InBiSe2Te (space group R-3m) | r²SCAN+rVV10 | calculated band gap: 0.78 eV
AlB4N3P2 (space group R3m) | GW (G₀W₀@HSE06) | calculated band gap: 1.66 eV
TiCoGe (space group P-62m) | MS1 | calculated band gap: 0.00 eV
FeCo4Ni (space group P6/mmm), on the lattice of FeCo4Pt | HSE | calculated band gap: 0.00 eV
Pt5Ta3 (space group Cmmm) | HSE | calculated band gap: 0.00 eV
Au2GeO3 (space group P2_1/m) | HSE06+D3(BJ) | calculated band gap: 0.00 eV
HgRbCO3F (space group P-6m2) | GGA-PBEsol | calculated band gap: 0.00 eV
Cu2SnIn (space group P-3m1), P-3m1 order with 25% unlike pairs | HSE | calculated band gap: 0.00 eV
Ir4RhHf5 (space group P4/mmm) | r²SCAN-L | calculated band gap: 0.00 eV
HfZr2S2Se4 (space group P3m1), +1.5% biaxial strain in the (0001) plane | HSE | calculated band gap: 1.21 eV
FeRe (space group Pmma), on the lattice of MnFe | HSE | calculated band gap: 0.00 eV
Hg2SeTe (space group Cm) | MGGAC | calculated band gap: 0.00 eV
InNi6 (space group R-3) | HSEsol | calculated band gap: 0.00 eV
C2H6Cl2STe (space group P2_1) | HSE06+D3 | calculated band gap: 3.33 eV
Mg3Pb3SSe5 (space group P3m1), +1.5% shear strain between [0001] and [1-100] | HSE | calculated band gap: 0.95 eV
C2H6Br2SSe (space group P2_1/c), at 1 GPa | HSE06+D3(BJ) | calculated band gap: 3.40 eV